monoclinic ZrO2 (P21/c), Sb on Zr's site, charge 0, spin 1/2, about C1 symmetry, nucleus: O with 3 Zr at 2.15 to 2.27 Å and 1 Sb at 2.28 Å, 2.28 Å from the atom with the most spin | DD-PBE0 on HSE06 geometries (remark: this charge is never the stable one) | ¹⁷O isotropic hyperfine coupling constant -44.3 MHz | anisotropic part b of the ¹⁷O hyperfine interaction (A∥ = a_iso + 2b) -8.95 MHz | ¹⁷O CQ -2.50 MHz | Voronoi spin population of the atom 0.063 electrons